formula & space group & functional & V/N [Å^3/atom] \\
\hline
sodium lithium manganese oxide (NaLiMn$_2$O$_3$) & P2$_1$2$_1$2$_1$ & PBE+U & 13 \\